{"compound": "hexagonal Mg4Pt2GaSi", "space_group": "P-6m2, no. 187", "method": "GGA-PBEsol", "enthalpy of formation [eV atom⁻¹]": -0.65}
{"compound": "monoclinic TlIn3Sc4O8", "space_group": "Pm, no. 6", "method": "SevenNet-l3i5+D3(BJ) (machine-learned potential)", "enthalpy of formation [eV atom⁻¹]": -2.33}
{"compound": "KTl", "space_group": "P63/mmc", "method": "r²SCAN", "enthalpy of formation [eV atom⁻¹]": -0.14, "expt.": "KTl (Cmce): formation enthalpy = -13.5 kcal/mol (298 K)"}
{"compound": "GeTe2", "space_group": "P41212", "method": "revTPSS", "remark": "doubtful: it includes the strain energy of another functional's geometry", "enthalpy of formation [eV atom⁻¹]": 0.03}
{"compound": "rhombohedral Sc4Pd2Al", "space_group": "R-3m, no. 166", "method": "r²SCAN+rVV10", "remark": "doubtful: it includes the strain energy of another functional's geometry", "enthalpy of formation [eV atom⁻¹]": -0.62}
{"compound": "orthorhombic Cr3MoFe2", "space_group": "Amm2, no. 38", "method": "MACE-MPA-0 (machine-learned potential)", "enthalpy of formation [eV atom⁻¹]": 0.10}
{"compound": "Y3Fe4Ga4", "space_group": "I-43m", "method": "HSE", "remark": "doubtful: it includes the strain energy of another functional's geometry", "enthalpy of formation [eV atom⁻¹]": -0.19}
{"compound": "PdAg4Zn5", "space_group": "P4/mmm", "method": "r²SCAN", "enthalpy of formation [eV atom⁻¹]": -0.14}